Relaxed structures from a DFT study of an As dangling bond (backed by three Ga) near the interface of HfO2 on GaAs(110)

They can include metastable forms and reference structures, such as a clean host or a free molecule. Learned potentials proposed many of the starting structures, and made any amorphous part.

A reaction's end (As48Ga48H5Hf39O78, charge +1), relaxed in r2SCAN:
218
Lattice="11.3358 0 0 0 12.0234 0 -0.0142 0.5917 27.5038" pbc="T T T"
Ga 8.213 2.27 0.122
As 1.259 0.114 0.304
As 6.9 4.377 0.284
Ga 2.848 2.055 0.44
As 1.337 4.048 0.439
Ga 8.692 10.383 0.499
Ga 8.5 6.169 0.638
Ga 2.671 10.164 0.579
As 1.306 8.087 0.72
As 7.34 8.326 0.654
Ga 2.64 6.034 0.81
Ga 5.853 0.191 2.206
As 9.824 2.182 2.196
Ga 0.027 0.235 2.406
As 4.307 2.123 2.422
Ga 5.666 4.178 2.42
As 4.319 10.246 2.377
Ga 11.314 4.094 2.465
As 4.33 6.213 2.512
Ga 5.708 8.246 2.514
As 9.956 6.146 2.564
As 9.969 10.258 2.562
Ga 11.26 8.206 2.703
Ga 8.523 2.162 4.306
As 1.442 0.217 4.429
As 7.089 0.174 4.355
As 1.473 4.159 4.413
As 7.089 4.153 4.423
Ga 2.876 10.244 4.409
Ga 2.925 2.165 4.45
Ga 2.865 6.192 4.497
Ga 8.481 6.161 4.513
As 7.114 8.202 4.506
Ga 8.507 10.226 4.514
As 1.476 8.212 4.557
As 9.94 2.187 6.336
Ga 5.698 0.178 6.377
Ga 0.038 4.181 6.401
Ga 5.691 4.176 6.446
As 4.264 10.213 6.435
Ga 0.03 0.194 6.454
As 4.284 2.173 6.479
As 4.29 6.189 6.495
As 9.947 6.185 6.473
Ga 0.026 8.197 6.535
Ga 5.683 8.21 6.488
As 9.957 10.205 6.495
Ga 8.522 2.189 8.345
As 1.473 4.195 8.386
As 7.127 12.189 8.37
As 1.424 0.184 8.49
Ga 2.856 2.17 8.476
As 7.101 4.186 8.45
Ga 2.881 6.198 8.508
Ga 8.52 6.194 8.469
As 1.46 8.188 8.518
As 7.106 8.21 8.488
Ga 2.848 10.216 8.451
Ga 8.555 10.193 8.505
As 9.993 2.209 10.317
Ga 5.688 12.195 10.345
Ga 0.077 4.208 10.366
Ga 5.64 4.185 10.437
As 4.255 2.16 10.489
As 4.279 6.218 10.54
As 9.943 6.179 10.466
Ga 0.069 8.146 10.536
Ga 5.666 8.244 10.476
As 4.212 10.224 10.478
As 10.01 10.162 10.517
Ga 0.03 12.212 10.533
Ga 8.511 2.281 12.221
As 7.292 12.188 12.215
As 1.553 4.183 12.326
As 7.045 4.193 12.43
Ga 8.399 6.216 12.374
As 7.041 8.237 12.49
Ga 8.588 10.13 12.504
Ga 2.75 10.222 12.499
Ga 2.924 2.134 12.583
As 1.471 8.122 12.583
As 1.371 12.246 12.638
Ga 2.993 6.158 12.671
Ga 5.7 12.099 13.948
Ga 0.02 4.511 14.131
As 10.033 2.364 14.179
As 9.683 6.231 14.432
Ga 11.187 8.197 14.42
As 4.159 10.243 14.425
Ga 5.709 4.158 14.505
Ga 5.661 8.264 14.543
As 4.36 2.056 14.576
Ga 11.149 12.248 14.63
As 9.817 10.205 14.698
As 4.331 6.179 14.789
H 8.93 2.561 15.197
O 1.198 5.016 15.437
O 6.53 11.675 15.605
H 6.58 8.536 15.785
O 7.034 4.098 15.944
O 0.393 7.999 16.333
H 8.704 1.118 16.362
O 0.12 0.802 16.515
Hf 4.324 11.968 16.606
Hf 8.333 5.581 16.75
Hf 1.509 6.228 16.845
O 8.654 7.89 17.214
O 8.503 1.252 17.306
Hf 10.225 9.053 17.325
O 9.009 3.773 17.38
O 6.528 6.278 17.409
Hf 7.128 11.411 17.419
O 5.837 1.121 17.511
O 3.054 1.212 17.485
O 2.691 10.768 17.481
Hf 6.83 2.857 17.593
O 3.182 7.505 17.604
Hf 10.55 2.494 17.66
O 5.055 3.783 17.783
O 2.846 4.954 17.795
O 5.314 10.464 17.757
O 8.986 10.67 17.797
O 0.11 5.437 17.976
Hf 4.606 5.981 17.967
Hf 1.277 12.191 18.065
O 1.123 2.559 18.22
Hf 3.21 3.041 18.419
Hf 3.655 9.287 18.473
O 0.026 10.464 18.722
O 8.698 5.952 18.756
Hf 7.381 7.55 18.905
O 10.659 7.924 19.042
O 10.743 1.009 19.051
O 5.231 7.735 19.194
O 7.307 11.848 19.473
O 7.155 3.161 19.625
Hf 10.537 5.919 19.641
Hf 9.371 11.666 19.6
O 10.451 3.501 19.705
O 7.608 9.32 19.741
O 4.961 5.216 19.942
O 2.136 9.08 19.869
O 1.893 0.705 19.984
O 4.341 2.15 20.027
O 2.263 3.752 20.105
O 4.198 10.38 20.209
Hf 0.154 9.131 20.396
Hf 0.728 2.439 20.507
Hf 6.273 10.507 20.648
O 7.246 6.878 20.828
Hf 8.767 3.396 20.924
O 8.975 1.255 20.963
Hf 5.535 3.455 20.966
O 0.666 6.395 21.026
O 10.12 10.585 21.103
Hf 3.477 0.594 21.234
O 9.397 5.294 21.222
Hf 5.251 6.771 21.256
O 3.286 7.07 21.436
Hf 2.257 5.189 21.581
O 5.421 12.137 21.595
O 10.032 8.043 21.7
Hf 3.129 9.171 21.747
O 5.297 8.83 21.85
O 0.172 1.286 22.117
O 7.212 4.349 22.084
O 0.876 3.713 22.15
O 4.125 4.314 22.231
O 1.14 8.913 22.241
O 7.522 10.845 22.322
O 2.893 1.888 22.561
Hf 8.175 6.279 22.577
O 3.049 11.072 22.564
O 5.931 2.329 22.709
O 9.309 2.997 22.844
Hf 9.196 9.579 22.776
Hf 9.662 0.902 22.877
Hf 0.196 7.255 23.094
O 5.872 6.512 23.174
O 1.772 5.903 23.395
O 7.742 8.273 23.354
Hf 6.244 12.285 23.401
O 9.988 6.051 23.618
Hf 0.93 2.43 23.79
O 10.022 11.151 23.814
Hf 5.792 8.654 23.903
O 3.53 8.812 23.924
O 7.902 1.139 24.042
Hf 4.223 3.062 23.956
Hf 7.596 3.191 24.018
O 10.262 8.602 24.204
O 5.52 10.611 24.28
O 4.581 0.972 24.481
O 7.804 5.332 24.471
O 10.693 1.457 24.634
Hf 3.4 11.403 24.562
O 1.711 12.47 24.667
O 2.43 3.227 24.841
O 4.006 5.058 24.782
O 0.177 4.229 24.914
O 5.914 3.541 25.014
Hf 5.816 5.694 25.21
O 0.887 7.285 25.181
Hf 2.036 5.263 25.313
O 0.967 9.891 25.328
Hf 9.806 5.097 25.388
Hf 11.302 11.678 25.421
O 5.679 7.635 25.557
Hf 2.561 8.548 25.671
O 8.806 3.377 25.776
Hf 10.74 8.583 26.117
O 3.428 10.325 26.303
O 3.123 6.78 26.425
O 9.742 6.793 26.572
O 10.019 10.438 26.614
H 3.888 2.629 26.788
H 6.418 8.9 26.968
As 7.036 0.709 27.499

A reaction's end (As48Ga48H5Hf39O78, charge +1), relaxed in r2SCAN:
218
Lattice="11.3358 0 0 0 12.0234 0 -0.0142 0.5917 27.5038" pbc="T T T"
As 7.04 0.121 0.006
Ga 8.192 2.281 0.087
As 1.242 0.125 0.305
As 6.891 4.383 0.29
Ga 2.823 2.062 0.439
As 1.321 4.05 0.44
Ga 8.69 10.383 0.477
Ga 8.501 6.169 0.625
Ga 2.645 10.163 0.57
As 1.282 8.091 0.725
As 7.335 8.326 0.651
Ga 2.62 6.041 0.795
Ga 5.847 0.202 2.206
As 9.809 2.194 2.212
Ga 0.018 0.25 2.404
As 4.299 2.138 2.421
Ga 5.666 4.188 2.413
As 4.308 10.26 2.37
Ga 11.309 4.098 2.457
As 4.322 6.225 2.498
Ga 5.702 8.257 2.497
As 9.952 6.157 2.564
As 9.962 10.271 2.557
Ga 11.256 8.216 2.699
Ga 8.53 2.174 4.329
As 1.439 0.237 4.43
As 7.088 0.194 4.363
Ga 2.928 2.18 4.445
As 1.47 4.176 4.408
As 7.088 4.173 4.429
Ga 2.882 10.259 4.401
Ga 2.869 6.204 4.48
Ga 8.485 6.175 4.505
As 7.111 8.221 4.495
Ga 8.509 10.239 4.507
As 1.477 8.232 4.557
Ga 5.713 0.194 6.391
As 9.94 2.21 6.381
Ga 0.049 4.194 6.398
As 4.269 10.238 6.434
Ga 0.044 0.21 6.459
As 4.288 2.194 6.476
Ga 5.705 4.185 6.455
As 4.292 6.21 6.484
As 9.955 6.208 6.467
Ga 0.044 8.213 6.537
Ga 5.692 8.223 6.476
As 9.964 10.228 6.489
As 7.147 0.193 8.384
Ga 8.561 2.198 8.434
As 1.476 4.213 8.382
As 1.429 0.211 8.496
Ga 2.877 2.183 8.481
As 7.119 4.205 8.458
Ga 2.901 6.202 8.505
Ga 8.543 6.202 8.468
As 1.467 8.217 8.528
As 7.127 8.232 8.463
Ga 2.877 10.232 8.464
Ga 8.578 10.208 8.51
Ga 0.099 4.202 10.383
Ga 5.752 12.215 10.394
As 4.283 2.174 10.48
As 9.989 2.233 10.451
Ga 5.693 4.171 10.469
As 4.316 6.231 10.511
As 9.948 6.189 10.463
Ga 0.066 8.15 10.544
Ga 5.707 8.241 10.457
As 4.259 10.248 10.476
As 10.007 10.2 10.519
Ga 0.062 12.224 10.563
As 1.599 4.194 12.293
As 7.339 12.25 12.278
Ga 8.434 6.216 12.406
Ga 8.655 2.31 12.533
As 7.083 4.199 12.464
As 7.07 8.253 12.455
Ga 8.603 10.143 12.544
Ga 2.767 10.182 12.475
Ga 2.942 2.134 12.585
Ga 3.018 6.156 12.634
As 1.464 8.12 12.56
As 1.417 12.23 12.621
Ga 5.666 12.022 13.949
Ga 0.085 4.432 14.155
As 9.734 6.201 14.423
Ga 11.191 8.169 14.431
As 4.143 10.191 14.408
As 4.379 2.066 14.542
As 10.088 2.417 14.545
Ga 5.706 4.177 14.53
Ga 5.69 8.246 14.508
As 9.861 10.214 14.647
Ga 11.16 12.275 14.598
As 4.337 6.208 14.699
H 7.736 2.075 15.342
O 1.273 5.197 15.319
H 7.104 1.669 15.406
O 6.423 11.59 15.63
H 6.63 8.482 15.724
O 6.986 4.24 15.959
O 0.415 8.057 16.311
O 0.127 0.596 16.496
Hf 4.372 11.897 16.656
Hf 8.324 5.634 16.757
Hf 1.549 6.282 16.839
O 8.667 7.881 17.211
O 3.082 1.19 17.447
O 8.971 3.796 17.362
O 6.515 6.343 17.441
Hf 10.243 9.057 17.356
Hf 7.227 11.591 17.417
O 5.845 1.17 17.483
Hf 10.347 2.292 17.481
O 2.741 10.737 17.493
Hf 6.923 2.866 17.582
O 3.23 7.483 17.615
O 8.535 1.268 17.688
O 2.874 4.924 17.686
O 5.08 3.779 17.824
O 5.37 10.491 17.829
O 8.973 10.637 17.807
O 0.147 5.527 17.95
Hf 4.634 5.935 18.02
O 1.055 2.482 18.139
Hf 1.298 12.186 18.061
Hf 3.177 3.024 18.363
Hf 3.694 9.276 18.508
O 0.045 10.431 18.705
O 8.695 5.957 18.77
Hf 7.405 7.576 18.948
O 10.808 0.971 19.081
O 10.642 7.925 19.051
O 5.249 7.761 19.25
O 7.262 11.792 19.5
O 7.134 3.21 19.635
Hf 10.542 5.882 19.63
Hf 9.351 11.72 19.581
O 10.426 3.549 19.706
O 2.136 9.058 19.871
O 7.675 9.28 19.89
O 1.922 0.706 19.981
O 4.312 2.151 20.032
O 2.218 3.767 20.025
O 4.905 5.228 19.97
O 4.176 10.374 20.24
Hf 0.681 2.431 20.397
Hf 0.144 9.149 20.386
Hf 6.262 10.487 20.647
O 7.22 6.832 20.839
O 8.944 1.274 20.95
Hf 5.517 3.446 20.948
Hf 8.761 3.414 20.907
O 0.651 6.385 21.026
O 10.114 10.62 21.09
Hf 3.471 0.595 21.243
O 9.383 5.314 21.236
Hf 5.232 6.785 21.278
O 3.266 7.069 21.454
Hf 2.246 5.162 21.553
O 5.411 12.123 21.606
O 10.034 8.056 21.69
Hf 3.112 9.168 21.755
O 5.277 8.822 21.884
O 0.158 1.292 22.069
O 0.888 3.699 22.111
O 7.196 4.346 22.105
O 4.098 4.293 22.231
O 1.127 8.924 22.247
O 7.509 10.855 22.345
O 2.893 1.873 22.6
Hf 8.162 6.27 22.582
O 3.043 11.068 22.584
O 5.92 2.324 22.707
Hf 9.179 9.591 22.74
Hf 9.662 0.91 22.846
O 9.303 3.001 22.838
Hf 0.184 7.252 23.063
O 5.856 6.509 23.197
O 7.732 8.273 23.343
O 1.76 5.897 23.378
Hf 6.247 12.279 23.401
O 9.978 6.061 23.624
Hf 0.944 2.419 23.733
O 10.019 11.155 23.798
Hf 5.798 8.659 23.917
O 3.523 8.814 23.943
O 7.901 1.144 24.04
Hf 4.213 3.055 23.956
Hf 7.576 3.189 23.987
O 10.236 8.609 24.188
O 5.521 10.612 24.308
O 4.587 0.972 24.503
O 7.799 5.324 24.481
O 10.704 1.462 24.601
Hf 3.408 11.405 24.566
O 1.706 12.452 24.677
O 2.416 3.223 24.842
O 3.991 5.058 24.78
O 0.171 4.232 24.902
O 5.907 3.542 25.017
Hf 5.804 5.694 25.191
O 0.87 7.286 25.172
Hf 2.017 5.261 25.28
O 0.944 9.884 25.34
Hf 9.801 5.091 25.377
Hf 11.284 11.684 25.387
O 5.682 7.633 25.573
Hf 2.542 8.548 25.658
O 8.801 3.373 25.788
Hf 10.72 8.585 26.082
O 3.403 10.323 26.319
O 3.1 6.781 26.428
O 9.73 6.787 26.575
O 9.996 10.445 26.608
H 3.881 2.635 26.808
H 6.413 8.877 26.964

A reaction's end (As48Ga48H5Hf39O78, charge +1), relaxed in HSE06:
218
Lattice="11.3358 0 0 0 12.0234 0 -0.0142 0.5917 27.5038" pbc="T T T"
Ga 8.216 2.268 0.13
As 1.246 0.109 0.299
As 6.906 4.372 0.293
Ga 2.825 2.051 0.43
As 1.309 4.043 0.433
Ga 8.689 10.379 0.475
Ga 8.5 6.173 0.635
Ga 2.659 10.16 0.573
As 1.291 8.084 0.719
As 7.329 8.324 0.65
Ga 2.62 6.027 0.801
Ga 5.84 0.189 2.192
As 9.81 2.177 2.199
Ga 0.01 0.229 2.399
As 4.29 2.119 2.409
Ga 5.649 4.175 2.41
As 4.304 10.246 2.372
Ga 11.297 4.091 2.464
As 4.313 6.209 2.502
Ga 5.69 8.243 2.501
As 9.946 6.145 2.566
As 9.951 10.254 2.55
Ga 11.244 8.206 2.701
As 7.068 0.172 4.344
Ga 8.504 2.157 4.304
As 1.422 0.213 4.421
Ga 2.907 2.161 4.434
As 7.071 4.149 4.412
As 1.456 4.154 4.407
Ga 2.859 10.244 4.399
Ga 2.845 6.188 4.483
Ga 8.46 6.159 4.504
As 7.093 8.199 4.495
Ga 8.485 10.224 4.5
As 1.462 8.212 4.55
As 9.918 2.182 6.336
Ga 0.007 0.189 6.443
Ga 5.675 0.175 6.363
Ga 0.015 4.176 6.392
Ga 5.668 4.17 6.428
As 4.241 10.211 6.427
As 4.261 2.168 6.465
As 4.267 6.184 6.481
As 9.927 6.182 6.462
Ga 0.004 8.195 6.52
Ga 5.657 8.207 6.472
As 9.933 10.201 6.482
Ga 8.501 2.181 8.345
As 1.444 4.188 8.38
As 7.081 4.181 8.427
Ga 2.821 10.213 8.44
As 7.103 12.185 8.357
Ga 2.827 2.164 8.455
Ga 2.851 6.193 8.487
Ga 8.495 6.191 8.452
As 1.433 8.185 8.505
As 7.081 8.204 8.469
Ga 8.526 10.188 8.49
As 1.393 12.203 8.483
As 9.959 2.205 10.331
Ga 5.663 12.188 10.328
Ga 0.04 4.204 10.358
Ga 5.606 4.177 10.393
As 4.225 2.151 10.466
As 4.248 6.211 10.514
As 9.913 6.176 10.451
Ga 0.036 8.146 10.517
Ga 5.639 8.237 10.452
As 4.191 10.218 10.464
As 9.976 10.157 10.501
Ga -0.002 12.202 10.528
Ga 8.469 2.268 12.238
As 7.267 12.174 12.2
As 1.504 4.167 12.321
As 7.007 4.2 12.394
Ga 8.375 6.225 12.361
Ga 2.867 2.111 12.539
As 7.014 8.236 12.465
Ga 8.571 10.12 12.499
Ga 2.74 10.21 12.487
Ga 2.933 6.158 12.62
As 1.436 8.128 12.558
As 1.342 12.214 12.624
Ga 5.665 12.095 13.923
As 10.023 2.33 14.184
Ga 0.003 4.51 14.159
Ga 5.495 4.158 14.339
As 9.675 6.242 14.409
Ga 11.182 8.206 14.42
As 4.145 10.234 14.421
As 4.282 2.032 14.529
Ga 5.64 8.253 14.512
Ga 11.137 12.223 14.63
As 4.245 6.208 14.743
As 9.787 10.196 14.696
H 7.725 3.644 15.236
H 9.022 2.272 15.333
O 1.167 5.043 15.45
O 6.461 11.732 15.613
O 7.028 4.045 15.779
H 6.57 8.441 15.763
O 0.414 8.028 16.317
O 0.078 0.768 16.517
Hf 4.375 11.95 16.622
Hf 8.434 5.739 16.825
Hf 1.565 6.261 16.833
O 8.694 7.871 17.242
O 8.979 3.829 17.298
O 6.592 6.203 17.425
Hf 10.274 9.086 17.352
Hf 7.23 11.603 17.392
O 3.09 1.225 17.465
O 5.875 1.2 17.516
O 2.747 10.787 17.49
O 3.253 7.502 17.626
O 8.545 1.319 17.727
Hf 10.395 2.364 17.66
Hf 6.925 2.858 17.697
O 2.897 4.946 17.743
O 5.117 3.797 17.786
O 5.378 10.52 17.759
O 8.973 10.648 17.825
O 0.178 5.559 18.017
Hf 4.656 5.95 17.999
Hf 1.308 12.233 18.057
O 1.092 2.496 18.208
Hf 3.215 3.043 18.396
Hf 3.707 9.314 18.472
O 0.07 10.45 18.664
O 8.748 5.986 18.811
Hf 7.412 7.581 18.984
O 10.83 0.969 19.128
O 10.677 7.961 19.065
O 5.306 7.727 19.2
O 7.262 11.782 19.494
Hf 9.334 11.732 19.595
O 7.157 3.215 19.687
O 10.421 3.487 19.669
Hf 10.586 5.954 19.681
O 2.164 9.104 19.864
O 7.692 9.273 19.905
O 1.948 0.706 19.983
O 4.355 2.17 20.035
O 4.942 5.217 19.965
O 2.257 3.763 20.065
O 4.242 10.343 20.214
Hf 0.726 2.427 20.445
Hf 0.177 9.192 20.389
Hf 6.292 10.489 20.678
O 7.244 6.82 20.851
O 8.947 1.272 20.974
Hf 8.791 3.416 20.957
Hf 5.533 3.455 21.008
O 0.694 6.386 21.06
O 10.127 10.627 21.08
Hf 3.498 0.613 21.253
O 9.421 5.303 21.251
Hf 5.255 6.765 21.287
O 3.296 7.068 21.435
Hf 2.272 5.163 21.588
O 5.429 12.118 21.619
O 10.079 8.067 21.681
Hf 3.141 9.167 21.744
O 5.299 8.803 21.879
O 0.17 1.297 22.088
O 0.892 3.703 22.12
O 7.229 4.336 22.13
O 1.159 8.924 22.231
O 4.133 4.314 22.259
O 7.533 10.857 22.358
O 2.908 1.896 22.584
Hf 8.179 6.263 22.612
O 3.064 11.072 22.55
O 5.925 2.321 22.731
Hf 9.205 9.583 22.746
Hf 9.675 0.899 22.871
O 9.325 2.994 22.865
Hf 0.209 7.262 23.08
O 5.884 6.502 23.198
O 7.752 8.269 23.338
O 1.79 5.905 23.396
Hf 6.257 12.279 23.422
O 9.993 6.073 23.638
Hf 0.947 2.422 23.756
O 10.035 11.149 23.796
Hf 5.807 8.648 23.919
O 3.535 8.845 23.945
O 7.917 1.14 24.047
Hf 4.232 3.043 23.992
Hf 7.617 3.183 24.046
O 10.266 8.611 24.182
O 5.535 10.604 24.297
O 4.586 0.953 24.494
O 7.82 5.325 24.499
O 10.717 1.448 24.612
Hf 3.411 11.375 24.555
O 1.721 12.444 24.658
O 2.423 3.225 24.836
O 4.015 5.035 24.814
O 0.186 4.234 24.898
O 5.932 3.536 25.029
Hf 5.822 5.681 25.227
O 0.884 7.287 25.174
Hf 2.035 5.255 25.304
O 0.963 9.881 25.335
Hf 9.827 5.1 25.398
Hf 11.31 11.673 25.404
O 5.693 7.624 25.565
Hf 2.551 8.544 25.68
O 8.827 3.381 25.799
Hf 10.734 8.584 26.095
O 3.418 10.32 26.311
O 3.11 6.774 26.425
O 9.739 6.8 26.576
O 10.01 10.437 26.597
H 3.878 2.627 26.78
H 6.416 8.867 26.959
As 7.032 0.709 27.496

A reaction's end (As48Ga48H5Hf39O78, charge +1), relaxed in HSE06:
218
Lattice="11.3358 0 0 0 12.0234 0 -0.0142 0.5917 27.5038" pbc="T T T"
As 7.04 0.116 0.009
Ga 8.192 2.278 0.088
As 1.24 0.119 0.306
As 6.894 4.38 0.29
Ga 2.823 2.054 0.438
As 1.326 4.044 0.445
Ga 8.691 10.376 0.469
Ga 8.506 6.165 0.627
Ga 2.645 10.16 0.567
As 1.282 8.086 0.728
As 7.333 8.318 0.651
Ga 2.623 6.036 0.793
Ga 5.848 0.199 2.205
As 9.804 2.191 2.208
Ga 0.012 0.247 2.403
As 4.3 2.131 2.42
Ga 5.663 4.184 2.411
As 4.307 10.258 2.37
Ga 11.307 4.092 2.457
As 4.323 6.222 2.5
Ga 5.7 8.254 2.497
As 9.956 6.151 2.567
As 9.957 10.266 2.554
Ga 11.252 8.214 2.703
Ga 8.528 2.172 4.327
As 1.435 0.234 4.428
As 7.086 0.191 4.362
Ga 2.927 2.177 4.443
As 1.47 4.171 4.407
As 7.085 4.169 4.428
Ga 2.88 10.259 4.399
Ga 2.866 6.2 4.478
Ga 8.482 6.172 4.505
As 7.11 8.218 4.494
Ga 8.506 10.237 4.506
As 1.478 8.23 4.557
Ga 5.711 0.192 6.388
As 9.936 2.208 6.38
Ga 0.046 4.191 6.396
As 4.266 10.236 6.433
Ga 0.041 0.208 6.458
As 4.286 2.191 6.476
Ga 5.702 4.183 6.453
As 4.29 6.208 6.483
As 9.954 6.205 6.466
Ga 0.042 8.211 6.535
Ga 5.689 8.222 6.474
As 9.963 10.226 6.487
As 7.146 0.192 8.381
Ga 8.56 2.196 8.433
As 1.475 4.212 8.38
As 1.425 0.21 8.497
Ga 2.874 2.181 8.48
As 7.117 4.204 8.458
Ga 2.899 6.2 8.504
Ga 8.542 6.2 8.466
As 1.465 8.217 8.528
As 7.126 8.231 8.46
Ga 2.875 10.231 8.462
Ga 8.577 10.206 8.509
Ga 0.101 4.201 10.382
Ga 5.752 12.212 10.392
As 4.282 2.172 10.48
As 9.987 2.234 10.45
Ga 5.69 4.169 10.468
As 4.314 6.231 10.51
As 9.947 6.187 10.462
Ga 0.066 8.146 10.545
Ga 5.705 8.241 10.453
As 4.256 10.249 10.476
As 10.007 10.2 10.518
Ga 0.062 12.224 10.566
As 1.603 4.191 12.291
As 7.35 12.249 12.266
Ga 8.434 6.214 12.404
Ga 8.656 2.311 12.534
As 7.081 4.198 12.465
As 7.07 8.252 12.451
Ga 8.607 10.135 12.547
Ga 2.766 10.179 12.476
Ga 2.945 2.128 12.587
Ga 3.021 6.152 12.634
As 1.464 8.117 12.56
As 1.416 12.229 12.624
Ga 5.684 12.009 13.943
Ga 0.094 4.436 14.156
As 9.736 6.201 14.419
Ga 11.197 8.167 14.436
As 4.151 10.19 14.404
As 4.398 2.054 14.531
As 10.089 2.421 14.54
Ga 5.713 4.171 14.54
Ga 5.692 8.241 14.506
As 9.868 10.214 14.644
Ga 11.161 12.279 14.601
As 4.339 6.203 14.696
H 7.748 2.062 15.343
O 1.268 5.203 15.327
H 7.106 1.667 15.4
O 6.413 11.589 15.635
H 6.642 8.469 15.721
O 6.982 4.233 15.973
O 0.413 8.062 16.312
O 0.128 0.609 16.494
Hf 4.37 11.907 16.652
Hf 8.323 5.629 16.76
Hf 1.557 6.288 16.841
O 8.664 7.875 17.212
O 3.078 1.202 17.44
O 8.967 3.788 17.365
O 6.518 6.336 17.449
Hf 10.236 9.054 17.36
Hf 7.22 11.587 17.421
O 5.848 1.168 17.483
Hf 10.345 2.286 17.477
O 2.743 10.752 17.495
Hf 6.922 2.862 17.595
O 3.234 7.485 17.619
O 8.534 1.264 17.696
O 2.882 4.928 17.682
O 5.08 3.779 17.839
O 5.361 10.497 17.822
O 8.966 10.634 17.806
O 0.163 5.549 17.966
Hf 4.636 5.934 18.025
O 1.052 2.482 18.142
Hf 1.301 12.201 18.061
Hf 3.174 3.03 18.368
Hf 3.69 9.284 18.506
O 0.032 10.44 18.705
O 8.7 5.955 18.765
Hf 7.406 7.568 18.946
O 10.811 0.98 19.076
O 10.638 7.934 19.059
O 5.247 7.752 19.248
O 7.267 11.784 19.5
O 7.132 3.208 19.646
Hf 10.543 5.885 19.636
Hf 9.353 11.728 19.574
O 10.427 3.559 19.716
O 2.134 9.074 19.873
O 7.652 9.274 19.882
O 1.926 0.718 19.978
O 4.306 2.159 20.038
O 2.213 3.776 20.022
O 4.898 5.23 19.98
O 4.184 10.364 20.237
Hf 0.68 2.438 20.394
Hf 0.139 9.161 20.388
Hf 6.263 10.486 20.653
O 7.216 6.827 20.838
O 8.952 1.277 20.949
Hf 8.76 3.418 20.91
Hf 5.512 3.451 20.955
O 0.648 6.374 21.037
O 10.102 10.622 21.086
Hf 3.471 0.602 21.246
O 9.371 5.319 21.236
Hf 5.231 6.797 21.27
O 3.267 7.072 21.455
Hf 2.248 5.16 21.563
O 5.409 12.124 21.604
O 10.043 8.07 21.689
Hf 3.107 9.169 21.755
O 5.269 8.824 21.889
O 0.157 1.299 22.066
O 0.903 3.692 22.114
O 7.193 4.339 22.107
O 4.095 4.284 22.238
O 1.126 8.922 22.241
O 7.5 10.849 22.347
O 2.893 1.869 22.61
Hf 8.151 6.268 22.585
O 3.042 11.072 22.572
O 5.915 2.325 22.714
Hf 9.178 9.594 22.741
Hf 9.664 0.919 22.848
O 9.293 3.001 22.839
Hf 0.178 7.252 23.059
O 5.857 6.516 23.192
O 7.731 8.275 23.338
O 1.757 5.904 23.38
Hf 6.245 12.28 23.398
O 9.966 6.071 23.626
Hf 0.959 2.406 23.729
O 10.014 11.161 23.794
Hf 5.798 8.66 23.914
O 7.899 1.145 24.031
Hf 4.212 3.049 23.963
Hf 7.573 3.187 23.991
O 3.518 8.846 23.953
O 10.234 8.613 24.185
O 5.522 10.614 24.306
O 4.587 0.962 24.497
O 7.794 5.319 24.478
O 10.714 1.458 24.594
Hf 3.414 11.389 24.559
O 1.707 12.435 24.676
O 2.413 3.226 24.842
O 3.989 5.052 24.784
O 0.17 4.244 24.907
O 5.906 3.547 25.016
Hf 5.799 5.692 25.186
O 0.866 7.29 25.17
Hf 2.012 5.258 25.278
O 0.937 9.878 25.349
Hf 9.798 5.094 25.373
Hf 11.285 11.679 25.384
O 5.685 7.631 25.565
Hf 2.532 8.547 25.665
O 8.798 3.378 25.791
Hf 10.718 8.581 26.078
O 3.396 10.322 26.318
O 3.091 6.78 26.425
O 9.727 6.784 26.576
O 9.993 10.442 26.602
H 3.887 2.623 26.807
H 6.416 8.843 26.961
